Simulation summary

rev-vdW-DF2//r²SCAN+rVV10 gives the reaction Al* + 3 F* + 2 HBr(g) → AlFBr2(g) + 2 HF(g) at the added Al atom (originally bonded to 5 F) on α-AlF3(01-12) with one extra AlF3 formula unit (1.92 nm² surface cell) (remark: r2SCAN+rVV10 missed its lab check on which materials etch) a ΔE_rxn per atom removed (overall reaction) of 3.34 eV.

harmonic transition-state theory on r²SCAN+rVV10//rev-vdW-DF2 predicts that Mo(NH3)Cl3* decomposition to Mo(NH2)Cl3* + H* over Mo/N-terminated β-Mo2N(001) (remark: the same calculation in rev-vdW-DF2 missed its lab check on barriers; may include the slab's own magnetism) has a log₁₀ of the forward rate constant k_f (s⁻¹) at 200 °C of 6.4, a log₁₀ of the forward rate constant k_f (s⁻¹) at 300 °C of 7.4, a log₁₀ of the forward rate constant k_f (s⁻¹) at 400 °C of 8.1 and a log10 of the reverse rate coefficient in s⁻¹ per surface site at 300 °C, for unit coverages of the reacting species of -1.8.

LAK on r²SCAN geometries gives a Ga atom (bonded to 4 O; 3.73 Å from the defect) at an O vacancy holding one H (charge +1; as H on metal; the missing O was bonded to 2 Ga and 1 Zn; nearest metals Ga at 1.8 Å, Zn at 1.9 Å, Zn at 2.5 Å, Ga at 3.2 Å and Zn at 3.6 Å) in amorphous ternary oxide containing gallium and zinc in a mole ratio of 1 to 2 (remark: such values missed their lab check; a learned potential made the glass; includes a lasting rearrangement of the glass) a nuclear quadrupole coupling constant C_Q of ⁷¹Ga of 11.5 MHz.

DFT (r2SCAN) predicts that an O atom (bonded to 1 In, 1 Ga and 1 Zn; to 2 In and 1 Ga without the defect; 1.79 Å from the defect) at an O vacancy (charge +2; the missing O was bonded to 1 In, 1 Ga and 1 Zn; nearest metals Zn at 1.9 Å, In at 2.2 Å, Ga at 2.5 Å, Ga at 3.2 Å and Ga at 3.3 Å) in InGaZnO4 in a low-density amorphous state at 4.75 g/cm³ (remark: not checked against measurements; a learned potential made the glass; without the cell's charged background, about 0.2 eV higher per unit of positive charge; with the core hole its sign may differ) has an initial-state O 1s core-level binding energy shift relative to the O average in the defect-free film of 0.52 eV and an O 1s binding energy shift in the initial-state approximation, relative to the same atom without the defect of 0.95 eV.

LAK + Boltzmann transport with a constant relaxation time predicts that NiScSn (space group P-62m, No. 189) (r²SCAN geometry) (remark: the same calculation in r2SCAN missed its lab check on Hall coefficients for a constant mean free path; so anisotropic that a polycrystal's value can lie far from the mean; numerically unsure, as it hardly conducts in one direction) has an ordinary Hall coefficient R_0 at 295 K in a weak field parallel to a (negative for electron-like carriers) of 3.67 ×10⁻¹⁰ m³/C, a weak-field ordinary Hall constant at 295 K for a c-axis field (positive if hole-like) of 14.7 ×10⁻¹⁰ m³/C and a directionally averaged low-field Hall coefficient R_0 at T = 295 K of 7.34 ×10⁻¹⁰ m³/C.

PBEsol on r²SCAN+rVV10 geometries predicts that a free-standing (001) film of 6 cation layers cut from polar orthorhombic (Pca21) HfO2 (polar axis c, 1×2 cell, with 2 × (OH⁻ added on the positive face and H⁺ added on the negative face), doped with 1 Ca for Hf and 1 O vacancy per 52 Å² cell, dopants in the outermost cation layer at the polarization's positive face) (remark: not checked against measurements) has a solution energy (taking up rock-salt CaO and giving off monoclinic HfO2) of -0.604 eV per Ca.

HSE06 on r²SCAN+rVV10 geometries gives an M-phase (P21/c) HfO2 (010) film with 6 layers of metal ions and vacuum on both sides (26 Å² surface cell, 1 × (one O swapped for 2 F) on each of the top and bottom faces) (remark: this method missed its lab check; the k-mesh can miss a band edge) an IE from the bulk valence band edge (two-face mean) of 9.10 eV.

HISS predicts that a near-interface N dangling bond back-bonded to two Al and one Ga for SiO2 on polar Al0.25Ga0.75N faces (1.0 Å inside Al0.25Ga0.75N from interface 2, SiO2/Al0.25Ga0.75N on the (000-1) N face) (remark: one site in one model; shallow levels aren't counted) has a stable charge state at the VBM of Al0.25Ga0.75N of 0.00 e and a stable charge state for the Fermi level at the Al0.25Ga0.75N conduction band minimum of -1 e.

DD-PBE0 + transition-state theory with r²SCAN prefactors gives oxygen vacancy in amorphous indium–gallium–zinc oxide (In:Ga:Zn atomic ratio 1:4:1) (174-atom supercell, sample 3) (remark: a learned potential made the glass; not checked against measurements) an activation energy for defect diffusion (charge +2, 100–400 °C) of 1.51 eV and a log₁₀(D₀ / cm² s⁻¹) for charge state +2, 100–400 °C of -1.2.

CCSD(T)//ωB97X-D3(BJ) gives the gas-phase dissociation ReMe4 → ReMe3 + CH3 (remark: not checked against measurements) a BDE at 0 K of 2.65 eV.

ωB97M-V//r²SCAN+rVV10 predicts that the etch step (*Ge)(*Si)(*SiF)SiF + F2(g) → (*Ge)(*Si)SiF2 + *SiF2 (F2 breaking the Si-Si dimer bond; Ge in place of one of the site's Si neighbours) on Si(100)-(2×1), with one F on each dimer atom (1.18 nm² cell) (remark: not checked against measurements) has a reaction energy relative to the separated reactants of -8.65 eV.

ωB97M(2)//PBE0-D3(BJ) predicts that the gas-phase reaction SrMe2 → SrMe + Me (remark: not checked against measurements) has a bond dissociation energy at 298 K (as an enthalpy) of 185.9 kJ mol⁻¹.

RPBE on r²SCAN geometries predicts that Ir on Ti's site in amorphous Ru50Ti50 (mean over sites) (remark: not checked against measurements; a learned potential made the glass; only 1 site gave a value; sites were chosen for an easy hop of the host's atom) has a vacancy binding energy, E_b, with a neighbouring Ti vacancy (positive if attractive) of 0.05 eV and an energy barrier for hopping into an adjacent Ti vacancy of 1.35 eV.

hybrid DFT (HSE06) gives Cu substituting for Pt in free-standing monolayer 1T-PtSe2 (remark: the spin is unsure; such sites, shapes and spins missed their lab check) an overall spin moment when the charge is +1 of 2 μ_B.

B3LYP-D4/C-PCM predicts that Ge–Si bond cleavage in Ge(SiH3)F2-SiH3 (a cluster model of SiGe) by OH⁻ in aqueous solution (microsolvated by 3 extra waters, 1 mol/L etchant, associative route) (remark: this method missed its lab check; ωB97M-V's barriers for Ge and SiGe are far above those from measured etch rates) has a Gibbs free energy at 25 °C of the upper point relative to the lower point (points taken from the ωB97M-V barrier) of 123.4 kJ mol⁻¹.

DD-RSH-CAM predicts that Fe_Hf in HfO4Zr (space group Cmmm, No. 65) (remark: less sure for a partly filled d or f shell; this method missed its lab check) has a (2+/1−) defect level above the top of the valence band of 1.31 eV, a (2+/1−) defect level below the bottom of the conduction band of 5.14 eV, a (1−/2−) defect level above the top of the valence band of 4.17 eV and a (1−/2−) defect level below the bottom of the conduction band of 2.28 eV.